First-principles data

GaAs1−xSbx (x = 0.9375)/InxAl1−xAs (x = 0.0625) heterostructure, pseudomorphic on InP(110)
functional: HSE06 with spin–orbit coupling
electron barrier from the first layer into the second: 0.0847 eV
hole barrier from the first layer into the second: 1.28 eV
calculated first layer's gap: 0.428 eV
calculated second layer's gap: 1.80 eV

La2Y2O5(O2) (C2/m)
functional: DFT-r2SCAN
volume: 14.5 Å³/atom

LaCuO2 (01-12)/cubic CdS (100) heterostructure
functional: r2SCAN+rVV10 with HSE06 band edges
valence offset (film less substrate): -0.214 eV
conduction offset (film less substrate): 1.49 eV

MgPd11P2(001) (P4/mmm)
functional: DFT-r2SCAN
surface energy: 1.45 J/m2

cubic C (100) contacted by Ir (100)
functional: r2SCAN+rVV10 with HSE06 band edges
remark: this method failed a lab check: a barrier's change between two metals on one substrate
electron barrier: 4.17 eV
hole barrier: 1.14 eV

In (001)/PdSe (100)
functional: r2SCAN+rVV10
remark: this method failed a lab check: work of separation
work of separation: 1.54 J/m²

P63mc AlN(10-10) on I41/amd YVO4(110)
functional: r2SCAN+rVV10
work of separation: 1.83 J/m²
shortest distance across: 1.76 Å
interface dipole: 0.303 eV

rhombohedral Al2O3 (0001)/Te2O5 (10-1) heterostructure
functional: r2SCAN+rVV10 with HSE06 band edges
valence offset (film less substrate): 0.253 eV
conduction offset (film less substrate): 5.11 eV

NaAlF4 (010)/LaSb5O12 (10-14)
functional: r2SCAN+rVV10
work of separation: 0.256 J/m²
shortest distance across: 2.21 Å
interface dipole: -0.793 eV

CaIr2Be3 (P6/mmm)
functional: DFT-PBEsol
magnetic moment: 0.00 μB/atom

Ti (10-10)/BaNiO3 (10-10)
functional: r2SCAN+rVV10
shortest distance across: 1.84 Å
interface dipole: 1.52 eV

ScPO4 (100)/MgTe2O5 (110)
functional: r2SCAN+rVV10
work of separation: 0.958 J/m²
shortest distance across: 2.10 Å
interface dipole: 0.567 eV

P63mc BeO(10-10) on Fd-3m Si(100)
functional: r2SCAN+rVV10
shortest distance across: 1.84 Å
interface dipole: -1.41 eV

CaMnO3 (010) contacted by ZrSi2 (010)
functional: r2SCAN+rVV10 with HSE06 band edges
remark: this method failed a lab check: a barrier's change between two metals on one substrate
electron barrier: -0.354 eV
hole barrier: 2.26 eV

P63/mmc Ti(10-10) on Fm-3m MgO(100)
functional: r2SCAN+rVV10
remark: this method failed a lab check: work of separation
work of separation: 1.77 J/m²

Fm-3m NaH(100) on R-3m LiCoO2(0001)
functional: r2SCAN+rVV10 with HSE06 band edges
valence offset (film less substrate): 0.980 eV
conduction offset (film less substrate): 1.62 eV

Sc2B2O (R-3m)
functional: DFT-r2SCAN
bulk modulus: 192 GPa

YGa2 (0001)/TiO2 (101) (I41/amd)
functional: r2SCAN+rVV10
shortest distance across: 2.17 Å
interface dipole: -1.53 eV

TaN (10-11) (P-62m)/ZnSiN2 (010)
functional: r2SCAN+rVV10
remark: this method failed a lab check: work of separation
work of separation: 2.34 J/m²

MgTe/MgSe0.25Te0.75 on MgSe0.25Te0.75(001)
functional: HSE06 with spin–orbit coupling
electron barrier from the first layer into the second: -0.304 eV
hole barrier from the first layer into the second: 0.127 eV
calculated first layer's gap: 3.02 eV
calculated second layer's gap: 2.84 eV

Ta4NiP (Pmc21)
functional: DFT-r2SCAN
bulk modulus: 229 GPa

Co2MnSi (111)/CdCl2 (0001)
functional: r2SCAN+rVV10
shortest distance across: 2.49 Å
interface dipole: 0.0309 eV

GaP (110)/GaAs (100) heterostructure, fit 2
functional: r2SCAN+rVV10 with HSE06 band edges
valence offset (film less substrate): -0.281 eV
conduction offset (film less substrate): 0.626 eV

F-43m ZnS(111)A on R-3m La2GeI2(0001), fit 2
functional: r2SCAN+rVV10
shortest distance across: 2.65 Å